Computed values

compound  symmetry  system  functional  remark  result
zincblende SiGe  No. 216  complex formed by an O interstitial and a H interstitial (Oᵢ–Hᵢ), atomically ordered alloy, net magnetization 1 μB/cell (q = 0), 0 μB/cell (q = -1)  HSE06 + one-dimensional multiphonon theory  one charge is never the lowest (negative U); the carrier changes its orbital on the way; such values missed their lab check badly, and real capture can be far faster  σn(T = 300 K) for direct multiphonon capture of an electron at a defect of charge 0 7.8e-15 cm²; σn(T = 150 K) for direct multiphonon capture of an electron at a defect of charge 0 7e-15 cm²; σn(T = 450 K) for direct multiphonon capture of an electron at a defect of charge 0 7.2e-15 cm²; electron capture coefficient Cn at 300 K by direct multiphonon capture, initial charge state 0 1.6e-07 cm³/s; activation energy of the electron capture cross-section near 300 K, charge state 0 0.00 eV
3C-SiC  F-43m  Be on Si's site, net spin 2 μB at charge 0 and 1 μB at charge -1  HSE06 + one-dimensional multiphonon theory  the spin is unsure; the carrier changes its orbital on the way; from an extrapolated curve; near or past the s-wave limit, so it only shows fast capture; such values missed their lab check badly, and real capture can be far faster  direct NMP hole capture cross section, 300 K, charge state -1 3.4e-13 cm²; direct NMP hole capture cross section, 150 K, charge state -1 6.8e-13 cm²; direct NMP hole capture cross section, 450 K, charge state -1 2.3e-13 cm²; hole capture coefficient Cp at 300 K by direct multiphonon capture, initial charge state -1 3e-06 cm³/s; local Arrhenius activation energy of the cross-section for capturing a hole at charge -1, near 300 K -0.03 eV
HfZrO4  Pc  W on Hf's site next to interstitial H, net spin 2 μB at charge -1 and 1 μB at charge -2, in a metastable form at charge -2  HISS + one-dimensional multiphonon theory with HSE06 coupling  such values missed their lab check badly, and real capture can be far faster  σn(T = 300 K) for direct multiphonon capture of an electron at a defect of charge -1 1.9e-16 cm²
cubic BAs  F-43m  vanadium (V, which isn't a vacancy) on B's site, net spin 2 μB at charge 0 and 3 μB at charge -1, in a metastable form at charge -1  r2SCAN + one-dimensional multiphonon theory with HSE06 coupling  one charge would lose its carrier to a band; such values missed their lab check badly, and real capture can be far faster  σn(T = 300 K) for direct multiphonon capture of an electron at a defect of charge 0 4.4e-17 cm²
monoclinic gallium oxide  -  complex formed by a H interstitial and a Ga vacancy defect (Hᵢ–v_{Ga}), 4-fold O-coordinated Ga site, mean distance 1.84 Å, total magnetic moment 2 μB for q = +2 and 1 μB for q = +1  r2SCAN + one-dimensional multiphonon theory with HSE06 coupling  the same atoms are lower as another defect; one vibration describes it poorly; the host also self-traps holes; from an extrapolated curve; the repulsion is overstated; such values missed their lab check badly, and real capture can be far faster  direct NMP hole capture cross section, 300 K, charge state +1 3e-24 cm²
α-alumina  -  complex formed by an O vacancy defect and N on the O site (v_{O}–N_{O}), overall spin moment 0 μB when the defect charge is +1, 1 μB when it is 0  HISS + one-dimensional multiphonon theory with HSE06 coupling  other routes probably dominate; such values missed their lab check badly, and real capture can be far faster  σn(T = 300 K) for direct multiphonon capture of an electron at a defect of charge +1 6.8e-24 cm²
gallium nitride  -  complex formed by a N vacancy defect and P on the N site (v_{N}–P_{N}), overall spin moment 1 μB when the defect charge is +2, 0 μB when it is +1  DD-r2SCAN + one-dimensional multiphonon theory with HSE06 coupling  one charge is never the lowest (negative U); such values missed their lab check badly, and real capture can be far faster  direct NMP hole capture cross section, 300 K, charge state +1 6.9e-17 cm²
BN  F-43m  C on B's site, net spin 0 μB at charge +1 and 1 μB at charge 0  HISS + one-dimensional multiphonon theory with HSE06 coupling  one charge is never the lowest (negative U); from an extrapolated curve; other routes probably dominate; such values missed their lab check badly, and real capture can be far faster  σn(T = 300 K) for direct multiphonon capture of an electron at a defect of charge +1 7.4e-17 cm²